DFT results

1. Ba-Al-Sn compound BaAl2Sn2 (P4/nmm, #129), neutral antisite aluminum on the tin sublattice (Al_Sn) (4-fold site), relative to the pure elements, supercell of 30 atoms: PBEsol E_f 0.5 eV
2. Ru-Pt compound Ru6Pt (C2/m, #12), (100) slab, 13.3 Å slab: vdW-DF3-opt2 near-Fermi-level density of states (DOS, window half-width ≈ 0.2 eV) 1.209 states/eV per atom
3. RbMg4Sb3 (rubidium magnesium antimonide) (P4/mmm, #123), neutral vacant antimony site (Va_Sb) (8-fold site), relative to the pure elements, supercell of 32 atoms: PBEsol+D3(BJ) E_f 3.1 eV
4. Nb3Ir (Pm-3n), As substituting for Ir, 1 in 8: r2SCAN unit-cell parameter a 5.146 Å, average bond length at the dopant site (12 nearest neighbors) 2.857 Å, volumetric strain based on volume per atom -0.264 %
5. Ti4CO5 (C2/m, #12), (100) slab, 18.3 Å slab: HSE06 (remark: doubtful: it includes the strain energy of another functional's geometry) surface energy γ 0.7 J m⁻²
6. Pb3O4 (lead oxide) (Pbam, #55), tellurium incorporated on the lead sublattice (Te_Pb) (site 1 of 2), 8.33% Te-doped: HSE06 calculated maximum bandgap in the neighbourhood of the Fermi energy 1.894 eV, calculated gap between the highest occupied and lowest unoccupied levels 1.894 eV [experiment: undoped Pb3O4 (red lead, P42/mbc): band gap = 2.14 eV]
7. Hf2AlGe4 (hafnium aluminum germanide) (P-4m2, #115), molybdenum incorporated on the hafnium sublattice (Mo_Hf), 1/8 substitution: SevenNet-l3i5 (machine-learned potential) substitution energy 1.1 eV
8. MnHfF6 (manganese hafnium fluoride) (R-3, #148): HSE06 (remark: doubtful) largest on-site spin moment 4.492 Bohr magnetons
9. In2Ga2SSe3 (Pm), sheet, 1 layer: LDA (remark: doubtful: it includes the strain energy of another functional's geometry) formation energy per atom -0.5 eV/atom
10. BaSO4 (Pnma, #62): evGW0@r2SCAN calculated maximum bandgap in the neighbourhood of the Fermi energy 9.261 eV, calculated gap between the highest occupied and lowest unoccupied levels 9.261 eV
11. Hf2PdSi2 (Immm), (100) surface, 7.6 Å film: r2SCAN+SOC near-Fermi-level density of states (DOS, window half-width ≈ 0.2 eV) 0.756 states/eV per atom
12. AlB2P2Sb (P3m1, #156): r2SCANh cell volume per atom 17 Å3/atom
13. ordered Ba0.5Ca0.5O (P4/mmm, #123): HSE06 bulk modulus 88 GPa
14. Ag-Cu-Al compound AgCuAl6 (Fm-3m, #225), neutral vacant silver site (Va_Ag), relative to the pure elements, supercell of 32 atoms: HSE06 (remark: doubtful: it includes the strain energy of another functional's geometry) E_f 0.2 eV
15. Ni2Mo3O8 (nickel molybdenum oxide) (P6_3mc, #186), indium incorporated on the nickel sublattice (In_Ni) (6-fold site), 1/4 substitution: r2SCAN (remark: doubtful: the cells may differ in a second way, such as a distortion that only some of them made, so their differences needn't come from the stated change) unit-cell parameter a 5.733 Å, c 10.36 Å, average bond length at the dopant site (6 nearest neighbors) 2.204 Å, volumetric strain based on volume per atom 4.791 %
16. AlBiO4 (aluminum bismuth oxide) (Cmmm, #65): PBEsol bulk modulus 182 GPa
17. MgLa2SnO6 (magnesium lanthanum tin oxide) (R-3, #148), (11-20) slab, 8.5 Å slab: r2SCAN calculated electronic band gap 3.2 eV
18. TaPd2 (I4/mmm), (001) surface, 4.2 Å film: r2SCAN near-Fermi-level density of states (DOS, window half-width ≈ 0.2 eV) 1.167 states/eV per atom
19. Rb2AgLiTe2 (rubidium silver lithium telluride) (P-4m2, #115): PBEsol cell volume per atom 31 Å3/atom
20. VTe2 (vanadium telluride) (R3m, #160), nanosheet, 2 layers thick: LDA near-Fermi-level density of states (DOS, window half-width ≈ 0.2 eV) 0.557 states/eV per atom, spin polarization P close to the Fermi level -5.88 %, largest on-site spin moment 0.825 Bohr magnetons
21. Heusler MnRu2Sb, iron incorporated on the manganese sublattice (Fe_Mn), 1/8 substitution: PBEsol+SOC near-Fermi-level density of states (DOS, window half-width ≈ 0.4 eV) 0.605 states/eV per atom, net magnetic moment of the simulation cell (spin only) 33.05 Bohr magnetons, largest on-site spin moment 3.517 Bohr magnetons, largest magnitude of the atomic orbital moment μL 0.072 Bohr magnetons
22. La-Au-Ag-Al compound LaAu2AgAl2 (P-3m1, #164), neutral vacant silver site (Va_Ag), relative to the pure elements, supercell of 24 atoms: HSE06 (remark: doubtful: it includes the strain energy of another functional's geometry) E_f 0.9 eV
23. ordered Sn0.25Ge0.25Si0.5O2 (P-4, #81), neutral antisite germanium on the silicon sublattice (Ge_Si), relative to the pure elements, supercell of 24 atoms: LDA (remark: doubtful: it includes the strain energy of another functional's geometry) E_f 3.9 eV
24. Sr8Ag (I4/mmm), (100) surface, 6.8 Å film: PBEsol surface energy γ 0.4 J m⁻²
25. W4Mo3 (C2/m), (001) surface, 15.6 Å film: r2SCAN E_vac − EF 4.0 eV
26. Bi2O2Se (C2/c, #15), (001) slab, 11.5 Å slab: LDA calculated Eg (direct) 1.479 eV
27. Pt-Pd-Ag compound PtPd5Ag4 (P4/mmm, #123), (110) slab, 7.9 Å slab: HSE12s E_vac − EF 4.8 eV
28. Ti6ZnBi (Pm-3), In substituting for Bi, 1 in 4: rev-vdW-DF2 near-Fermi-level density of states (DOS, window half-width ≈ 0.4 eV) 1.391 states/eV per atom
29. Zr-Fe-Pt compound Zr5FePt2 (Pbam, #55), (100) slab, 10.7 Å slab: HISS (remark: doubtful: it includes the strain energy of another functional's geometry) surface energy γ 1.6 J m⁻²
30. Y-Co-Cu compound Y5Co2Cu (Fmmm, #69), neutral boron interstitial (B_i), calculated in a cell of 32 atoms: LDA near-Fermi-level density of states (DOS, window half-width ≈ 0.4 eV) 1.055 states/eV per atom
31. Sb2S2Te (R3m, #160): PBEsol+D3(BJ)-ATM cell volume per atom 25 Å3/atom
32. Si6Ge5Sn (Pm, #6), aluminum incorporated on the silicon sublattice (Al_Si) (site 4 of 6), 1/24 substitution: r2SCAN unit-cell parameter a 6.906 Å, cell length b 3.981 Å, c 9.778 Å, average bond length at the dopant site (4 nearest neighbors) 2.447 Å, volumetric strain based on volume per atom 0.549 %